With DFT-LDA, we obtain for SrTiO3 (perovskite, 4 f.u. cell, 1 Hf in place of Ti) ((111) film at 0% biaxial strain, space group P1, pseudocubic axes a ≤ b ≤ c, single domain at 0 K and fixed strain) (remark: the same calculation in r2SCAN+rVV10 missed its lab check; for one orientation of the dopants; the cell is polar, so this may be a frozen ferroelectric's response; omits the quantum motion that keeps real SrTiO3 non-polar) a permittivity between fields of ±1 MV/cm (normal to the film) of 137, a polarization induced by 1 MV/cm (normal to the film, in the stiffer sense) of 8.70 μC/cm² and an energy density stored at 1 MV/cm (normal to the film, in the stiffer sense) of 3.89 J/cm³.
Calculations on the rutile polymorph of TiO2 ((100) film at 0% biaxial strain, space group P42/mnm, the ideal rutile cell's axes, single domain at 0 K and fixed strain) with r²SCAN+rVV10 with PBEsol's Born charges and ε∞ (remark: this method missed its lab check; undoped rutile TiO2 comes out much too soft) yield a permittivity between fields of ±1 MV/cm (normal to the film) of 211, a polarization induced by 1 MV/cm (normal to the film) of 18.62 μC/cm² and an energy density stored at 1 MV/cm (normal to the film) of 8.18 J/cm³.
With DFT-LDA, we obtain for TiO2 in the rutile structure with Ti partially replaced by Zn and Sb (1 and 2, respectively, in 8 formula units) (lowest-energy config. found, zero-stress cell, s.g. Imm2, ideal-rutile axes a ≤ b, monodomain, const. strain, 0 K) (remark: the same calculation in r2SCAN+rVV10 missed its lab check; the cell is polar, so this may be a frozen ferroelectric's response; undoped rutile TiO2 comes out much too soft) a permittivity between fields of ±1 MV/cm (along b) of 85.2, a polarization induced by 1 MV/cm (along b) of 7.45 μC/cm² and an energy density stored at 1 MV/cm (along b) of 3.41 J/cm³.
Calculations on a rutile cell of 8 TiO2 formula units with 2 Ti replaced with Al and 1 O atom removed (pseudomorphic (110) film on MoO2, lowest-energy arrangement identified, space group P1, parent rutile axes, a ≤ b, single-domain constant-strain response at 0 K) with DFT-LDA (remark: the same calculation in r2SCAN+rVV10 missed its lab check; the cell is polar, so this may be a frozen ferroelectric's response; undoped rutile TiO2 comes out much too soft) yield a permittivity between fields of ±1 MV/cm (normal to the film) of 59.9, a polarization induced by 1 MV/cm (normal to the film, in the stiffer sense) of 4.32 μC/cm² and an energy density stored at 1 MV/cm (normal to the film, in the stiffer sense) of 2.04 J/cm³.
Calculations on GdScO3 with the perovskite structure ((001)-oriented film under 0% biaxial strain, Pnma phase, pseudocubic axes with a ≤ b, single domain, constant strain, T = 0 K) with r²SCAN+rVV10 with PBEsol's Born charges and ε∞ (remark: not checked against measurements; functionals give different space groups) yield a permittivity between fields of ±1 MV/cm (normal to the film) of 23.3, a polarization induced by 1 MV/cm (normal to the film) of 1.98 μC/cm² and an energy density stored at 1 MV/cm (normal to the film) of 0.99 J/cm³.
Calculations on perovskite DyAlO3 (stress-free, space group Pnma, pseudocubic axes a ≤ b ≤ c, single domain at 0 K and fixed strain) with DFT-LDA (remark: not checked against measurements) yield a permittivity between fields of ±1 MV/cm (along c) of 16.0, a polarization induced by 1 MV/cm (along c) of 1.33 μC/cm² and an energy density stored at 1 MV/cm (along c) of 0.66 J/cm³.
With DFT-LDA, we obtain for rutile TiO2 with 1 Ge for Ti in 8 formula units ((110) film clamped to the lattice of SnO2, space group P1, the ideal rutile cell's axes a ≤ b, single domain at 0 K and fixed strain) (remark: the same calculation in r2SCAN+rVV10 missed its lab check; for one orientation of the dopants; the cell is polar, so this may be a frozen ferroelectric's response; undoped rutile TiO2 comes out much too soft) a permittivity between fields of ±1 MV/cm (normal to the film) of 56.9, a polarization induced by 1 MV/cm (normal to the film, in the stiffer sense) of 4.53 μC/cm² and an energy density stored at 1 MV/cm (normal to the film, in the stiffer sense) of 2.23 J/cm³.
With r²SCAN+rVV10 with PBEsol's Born charges and ε∞, we obtain for anatase TiO2 co-doped with 1 Dy substituting for Ti and 1 interstitial H per 8 formula units (most stable of the configurations tested, unstressed P1 structure, axes as in ideal anatase with a ≤ b, single-domain constant-strain values at 0 K) (remark: this method missed its lab check; the cell is polar, so this may be a frozen ferroelectric's response) a permittivity between fields of ±1 MV/cm (along b) of 67.0, a polarization induced by 1 MV/cm (along b, in the stiffer sense) of 5.50 μC/cm², an energy density stored at 1 MV/cm (along b, in the stiffer sense) of 2.43 J/cm³, a polarization induced by 1 MV/cm (along b, in the softer sense) of 6.19 μC/cm² and an energy density stored at 1 MV/cm (along b, in the softer sense) of 2.74 J/cm³.
With GGA-PBEsol, we obtain for rutile TiO2 codoped with 1 Al_Ti and 1 F_O per 8 f.u. (most stable structure found, P1 symmetry, monodomain (101) film epitaxially constrained to IrO2, axes referred to ideal rutile, evaluated at fixed strain and 0 K) (remark: the same calculation in r2SCAN+rVV10 missed its lab check; for one orientation of the dopants; undoped rutile TiO2 comes out much too soft) a permittivity between fields of ±1 MV/cm (normal to the film) of 115, a polarization induced by 1 MV/cm (normal to the film, in the stiffer sense) of 9.99 μC/cm² and an energy density stored at 1 MV/cm (normal to the film, in the stiffer sense) of 4.77 J/cm³.
With DFT-LDA, we obtain for SrSnO3 with the perovskite structure (Pnma symmetry, zero-stress reference cell, pseudo-cubic basis c ≥ b ≥ a, single domain, fixed-cell response at 0 K) (remark: not checked against measurements) a permittivity between fields of ±1 MV/cm (along a) of 16.7, a polarization induced by 1 MV/cm (along a) of 1.39 μC/cm² and an energy density stored at 1 MV/cm (along a) of 0.69 J/cm³.
With DFT-LDA, we obtain for (La, Al) co-substituted perovskite SrTiO3 (4 La on Sr sites and 4 Al on Ti sites per 8 formula units) (one quasi-random cell, stress-free, space group Cc, pseudocubic axes a ≤ b ≤ c, single domain at 0 K and fixed strain) (remark: the same calculation in r2SCAN+rVV10 missed its lab check; omits the quantum motion that keeps real SrTiO3 non-polar) a permittivity between fields of ±1 MV/cm (along a) of 40.9, a polarization induced by 1 MV/cm (along a, in the stiffer sense) of 3.53 μC/cm², an energy density stored at 1 MV/cm (along a, in the stiffer sense) of 1.76 J/cm³, a polarization induced by 1 MV/cm (along a, in the softer sense) of 3.54 μC/cm² and an energy density stored at 1 MV/cm (along a, in the softer sense) of 1.77 J/cm³.
With GGA-PBEsol, we obtain for SrTiO3 (perovskite, 4 f.u. cell, 1 Zr in place of Ti) ((110) film with in-plane lattice fixed to that of SrRuO3, P1 symmetry, a ≤ b in pseudocubic axes, single domain, fixed strain, 0 K) (remark: the same calculation in r2SCAN+rVV10 missed its lab check; for one orientation of the dopants; seems to include a switch that may be irreversible; the cell is polar, so this may be a frozen ferroelectric's response; omits the quantum motion that keeps real SrTiO3 non-polar) a permittivity between fields of ±1 MV/cm (normal to the film) of 245, a polarization induced by 1 MV/cm (normal to the film, in the stiffer sense) of 19.90 μC/cm² and an energy density stored at 1 MV/cm (normal to the film, in the stiffer sense) of 5.66 J/cm³.
With GGA-PBEsol, we obtain for perovskite SrHfO3 with 1 Y for Hf and 1 F for O in 8 formula units (lowest arrangement found, stress-free, space group P1, pseudocubic axes a ≤ b ≤ c, single domain at 0 K and fixed strain) (remark: not checked against measurements) a permittivity between fields of ±1 MV/cm (along a) of 32.4, a polarization induced by 1 MV/cm (along a, in the stiffer sense) of 2.77 μC/cm², an energy density stored at 1 MV/cm (along a, in the stiffer sense) of 1.38 J/cm³, a polarization induced by 1 MV/cm (along a, in the softer sense) of 2.78 μC/cm² and an energy density stored at 1 MV/cm (along a, in the softer sense) of 1.39 J/cm³.
Calculations on NaCl-type MgO with 1 Be substituted for Mg per 16 formula units ((111) film at -1% biaxial strain, space group Cm, pseudocubic axes a ≤ b ≤ c, single domain at 0 K and fixed strain) with r²SCAN+rVV10 with PBEsol's Born charges and ε∞ (remark: not checked against measurements; r2SCAN+rVV10 misses the rise in permittivity seen in real (Be,Mg)O films) yield a permittivity between fields of ±1 MV/cm (normal to the film) of 10.1, a polarization induced by 1 MV/cm (normal to the film) of 0.80 μC/cm² and an energy density stored at 1 MV/cm (normal to the film) of 0.40 J/cm³.
With GGA-PBEsol, we obtain for a superlattice of alternating rutile TiO2 and HfO2 layers in the (110) orientation (period of 2 + 2 cation planes, zero-stress cell, P-1 symmetry, axes of the ideal rutile cell with a ≤ b, single domain, constant strain, T = 0 K) (remark: the same calculation in r2SCAN+rVV10 missed its lab check; undoped rutile TiO2 comes out much too soft) a permittivity between fields of ±1 MV/cm (normal to the layers) of 44.2, a polarization induced by 1 MV/cm (normal to the layers) of 3.83 μC/cm² and an energy density stored at 1 MV/cm (normal to the layers) of 1.91 J/cm³.
With r²SCAN+rVV10 with PBEsol's Born charges and ε∞, we obtain for a superlattice of alternating rutile TiO2 and ZrO2 layers in the (100) orientation (1 and 3 cation planes in turn, stress-free, space group P2, the ideal rutile cell's axes, single domain at 0 K and fixed strain) (remark: this method missed its lab check; the cell is polar, so this may be a frozen ferroelectric's response; undoped rutile TiO2 comes out much too soft) a permittivity between fields of ±1 MV/cm (normal to the layers) of 36.4, a polarization induced by 1 MV/cm (normal to the layers) of 3.13 μC/cm² and an energy density stored at 1 MV/cm (normal to the layers) of 1.55 J/cm³.
Calculations on a rutile cell of 8 TiO2 formula units with 1 Ti replaced with Mg and 1 O atom removed (pseudomorphic (110) film on SnO2, lowest-energy arrangement identified, space group P1, parent rutile axes, a ≤ b, single-domain constant-strain response at 0 K) with r²SCAN+rVV10 with PBEsol's Born charges and ε∞ (remark: this method missed its lab check; for one orientation of the dopants; the cell is polar, so this may be a frozen ferroelectric's response; undoped rutile TiO2 comes out much too soft) yield a permittivity between fields of ±1 MV/cm (normal to the film) of 32.7, a polarization induced by 1 MV/cm (normal to the film, in the stiffer sense) of 2.80 μC/cm² and an energy density stored at 1 MV/cm (normal to the film, in the stiffer sense) of 1.39 J/cm³.
Calculations on SrTiO3 (perovskite, 4 f.u. cell, 1 Zr in place of Ti) ((001)-oriented film under -2% epitaxial strain, P4 symmetry, pseudocubic axes a ≤ b, monodomain at 0 K and fixed strain) with DFT-LDA (remark: the same calculation in r2SCAN+rVV10 missed its lab check; for one orientation of the dopants; the cell is polar, so this may be a frozen ferroelectric's response; omits the quantum motion that keeps real SrTiO3 non-polar) yield a permittivity between fields of ±1 MV/cm (normal to the film) of 42.0, a polarization induced by 1 MV/cm (normal to the film, in the stiffer sense) of 3.43 μC/cm² and an energy density stored at 1 MV/cm (normal to the film, in the stiffer sense) of 1.68 J/cm³.
With DFT-LDA, we obtain for anatase TiO2 with 2 Er for Ti and 1 O vacancy in 12 formula units (lowest arrangement found, stress-free, space group P1, the ideal anatase cell's axes a ≤ b, single domain at 0 K and fixed strain) (remark: the same calculation in r2SCAN+rVV10 missed its lab check) a permittivity between fields of ±1 MV/cm (along a) of 45.8, a polarization induced by 1 MV/cm (along a, in the stiffer sense) of 3.62 μC/cm², an energy density stored at 1 MV/cm (along a, in the stiffer sense) of 1.76 J/cm³, a polarization induced by 1 MV/cm (along a, in the softer sense) of 4.31 μC/cm² and an energy density stored at 1 MV/cm (along a, in the softer sense) of 2.21 J/cm³.
Calculations on SrCeO3 with the perovskite structure (Pnma symmetry, zero-stress reference cell, pseudo-cubic basis c ≥ b ≥ a, single domain, fixed-cell response at 0 K) with GGA-PBEsol (remark: not checked against measurements) yield a permittivity between fields of ±1 MV/cm (along a) of 33.9, a polarization induced by 1 MV/cm (along a) of 2.91 μC/cm² and an energy density stored at 1 MV/cm (along a) of 1.47 J/cm³.
With r²SCAN+rVV10 with PBEsol's Born charges and ε∞, we obtain for SrTiO3 perovskite with 2 N on O sites and 1 oxygen vacancy per 8 f.u. (most favorable arrangement found, cell and ions relaxed, space group Pm, pseudo-cubic axes with a ≤ b ≤ c, monodomain fixed-strain response at 0 K) (remark: this method missed its lab check; functionals disagree on whether it's polar; the cell is polar, so this may be a frozen ferroelectric's response; omits the quantum motion that keeps real SrTiO3 non-polar) a permittivity between fields of ±1 MV/cm (along b) of 140, a polarization induced by 1 MV/cm (along b, in the stiffer sense) of 10.73 μC/cm², an energy density stored at 1 MV/cm (along b, in the stiffer sense) of 4.41 J/cm³, a polarization induced by 1 MV/cm (along b, in the softer sense) of 13.90 μC/cm² and an energy density stored at 1 MV/cm (along b, in the softer sense) of 4.48 J/cm³.
With GGA-PBEsol, we obtain for perovskite CaTiO3 with 2 Y substituting for Ti and 1 O vacancy per 8 formula units (lowest-energy configuration found, zero stress, space group P1, pseudocubic axes a ≤ b ≤ c, single-domain response at 0 K and constant strain) (remark: the same calculation in r2SCAN+rVV10 missed its lab check; the cell is polar, so this may be a frozen ferroelectric's response; r2SCAN+rVV10 overestimates undoped CaTiO3's permittivity) a permittivity between fields of ±1 MV/cm (along a) of 54.3, a polarization induced by 1 MV/cm (along a, in the stiffer sense) of 4.08 μC/cm², an energy density stored at 1 MV/cm (along a, in the stiffer sense) of 2.09 J/cm³, a polarization induced by 1 MV/cm (along a, in the softer sense) of 5.37 μC/cm² and an energy density stored at 1 MV/cm (along a, in the softer sense) of 3.13 J/cm³.
With r²SCAN+rVV10 with PBEsol's Born charges and ε∞, we obtain for anatase TiO2 with 1 Zr for Ti in 8 formula units ((101) film at -2% biaxial strain, space group Cm, the ideal anatase cell's axes, single domain at 0 K and fixed strain) (remark: this method missed its lab check; the cell is polar, so this may be a frozen ferroelectric's response) a permittivity between fields of ±1 MV/cm (normal to the film) of 68.3, a polarization induced by 1 MV/cm (normal to the film, in the stiffer sense) of 5.36 μC/cm² and an energy density stored at 1 MV/cm (normal to the film, in the stiffer sense) of 2.63 J/cm³.
Calculations on Lu-doped anatase TiO2 with 2 Lu substituting for Ti and 1 oxygen vacancy per 8 formula units (most stable of the configurations tested, unstressed P1 structure, axes as in ideal anatase with a ≤ b, single-domain constant-strain values at 0 K) with DFT-LDA (remark: the same calculation in r2SCAN+rVV10 missed its lab check; the anatase cell is probably only metastable; the anatase cell is partly reconstructed) yield a permittivity between fields of ±1 MV/cm (along b) of 20.7, a polarization induced by 1 MV/cm (along b, in the stiffer sense) of 1.74 μC/cm², an energy density stored at 1 MV/cm (along b, in the stiffer sense) of 0.86 J/cm³, a polarization induced by 1 MV/cm (along b, in the softer sense) of 1.76 μC/cm² and an energy density stored at 1 MV/cm (along b, in the softer sense) of 0.88 J/cm³.
Calculations on anatase TiO2 with 1 Al for Ti and 1 F for O in 8 formula units (lowest arrangement found, stress-free, space group Cm, the ideal anatase cell's axes a ≤ b, single domain at 0 K and fixed strain) with r²SCAN+rVV10 with PBEsol's Born charges and ε∞ (remark: this method missed its lab check) yield a permittivity between fields of ±1 MV/cm (along a) of 47.5, a polarization induced by 1 MV/cm (along a, in the stiffer sense) of 4.11 μC/cm², an energy density stored at 1 MV/cm (along a, in the stiffer sense) of 2.03 J/cm³, a polarization induced by 1 MV/cm (along a, in the softer sense) of 4.12 μC/cm² and an energy density stored at 1 MV/cm (along a, in the softer sense) of 2.05 J/cm³.
With DFT-LDA, we obtain for Zn-doped anatase TiO2 with 1 Zn substituting for Ti and 1 oxygen vacancy per 12 formula units (most stable configuration found, fully relaxed cell, monoclinic Cm, parent anatase axes with a ≤ b, monodomain, constant strain, T = 0 K) (remark: the same calculation in r2SCAN+rVV10 missed its lab check) a permittivity between fields of ±1 MV/cm (along b) of 40.2, a polarization induced by 1 MV/cm (along b, in the stiffer sense) of 3.47 μC/cm², an energy density stored at 1 MV/cm (along b, in the stiffer sense) of 1.73 J/cm³, a polarization induced by 1 MV/cm (along b, in the softer sense) of 3.48 μC/cm² and an energy density stored at 1 MV/cm (along b, in the softer sense) of 1.74 J/cm³.
Calculations on Sr-doped anatase TiO2 with 1 Sr substituting for Ti and 1 oxygen vacancy per 8 formula units (most stable of the configurations tested, unstressed P1 structure, axes as in ideal anatase with a ≤ b, single-domain constant-strain values at 0 K) with r²SCAN+rVV10 with PBEsol's Born charges and ε∞ (remark: this method missed its lab check; the anatase cell is probably only metastable; the anatase cell is partly reconstructed) yield a permittivity between fields of ±1 MV/cm (along a) of 29.5, a polarization induced by 1 MV/cm (along a, in the stiffer sense) of 2.45 μC/cm², an energy density stored at 1 MV/cm (along a, in the stiffer sense) of 1.21 J/cm³, a polarization induced by 1 MV/cm (along a, in the softer sense) of 2.60 μC/cm² and an energy density stored at 1 MV/cm (along a, in the softer sense) of 1.31 J/cm³.
Calculations on (La, Sc) co-substituted perovskite SrTiO3 (1 La on Sr sites and 1 Sc on Ti sites per 8 formula units) (one quasi-random cell, stress-free, space group R3, pseudocubic axes a ≤ b ≤ c, single domain at 0 K and fixed strain) with GGA-PBEsol (remark: the same calculation in r2SCAN+rVV10 missed its lab check; seems to include a switch that may be irreversible; the cell is polar, so this may be a frozen ferroelectric's response; omits the quantum motion that keeps real SrTiO3 non-polar) yield a permittivity between fields of ±1 MV/cm (along c) of 228, a polarization induced by 1 MV/cm (along c, in the stiffer sense) of 6.63 μC/cm², an energy density stored at 1 MV/cm (along c, in the stiffer sense) of 3.02 J/cm³, a polarization induced by 1 MV/cm (along c, in the softer sense) of 33.54 μC/cm² and an energy density stored at 1 MV/cm (along c, in the softer sense) of 13.82 J/cm³.
With GGA-PBEsol, we obtain for rutile TiO2 ((111) film strained 50% of the way to the lattice of IrO2, space group C2/m, the ideal rutile cell's axes a ≤ b, single domain at 0 K and fixed strain) (remark: the same calculation in r2SCAN+rVV10 missed its lab check; undoped rutile TiO2 comes out much too soft) a permittivity between fields of ±1 MV/cm (normal to the film) of 363, a polarization induced by 1 MV/cm (normal to the film) of 32.01 μC/cm² and an energy density stored at 1 MV/cm (normal to the film) of 16.11 J/cm³.
With GGA-PBEsol, we obtain for PbTiO3 with the perovskite structure ((001) film at +1% biaxial strain, space group Amm2, pseudocubic axes a ≤ b, single domain at 0 K and fixed strain) (remark: the same calculation in r2SCAN+rVV10 missed its lab check; the cell is polar, so this may be a frozen ferroelectric's response) a permittivity between fields of ±1 MV/cm (normal to the film) of 163, a polarization induced by 1 MV/cm (normal to the film) of 14.37 μC/cm² and an energy density stored at 1 MV/cm (normal to the film) of 6.94 J/cm³.
With DFT-LDA, we obtain for the 8-formula-unit anatase TiO2 supercell with 1 Si substituted for Ti ((001) film at -2% biaxial strain, space group P2, the ideal anatase cell's axes a ≤ b, single domain at 0 K and fixed strain) (remark: the same calculation in r2SCAN+rVV10 missed its lab check) a permittivity between fields of ±1 MV/cm (normal to the film) of 23.7, a polarization induced by 1 MV/cm (normal to the film) of 2.01 μC/cm² and an energy density stored at 1 MV/cm (normal to the film) of 1.00 J/cm³.
Calculations on Si-doped rutile TiO2 (1 Si replacing Ti in 8 formula units) (coherent epitaxial (101) film on RuO2 substrate, space group P-1, parent rutile axes, single-domain state at 0 K, strain held fixed) with DFT-LDA (remark: the same calculation in r2SCAN+rVV10 missed its lab check; undoped rutile TiO2 comes out much too soft) yield a permittivity between fields of ±1 MV/cm (normal to the film) of 105, a polarization induced by 1 MV/cm (normal to the film) of 9.23 μC/cm² and an energy density stored at 1 MV/cm (normal to the film) of 4.51 J/cm³.